Computed values

## non-crystalline InGaZnO4 formed by cooling at 270 kelvin per picosecond, In atom (bonded to 6 O; 2.58 Å from the defect) at interstitial H (charge +1; as a hydroxyl; nearest metals Zn at 2.3 Å, In at 2.6 Å, Ga at 2.6 Å, Zn at 2.7 Å and In at 3.0 Å)
HSE06 on r2SCAN geometries results
remark: such values missed their lab check, which had only other elements; a learned potential made the glass; the sign means little, as η is near 1
quadrupole coupling constant C_Q of ¹¹⁵In: -209 MHz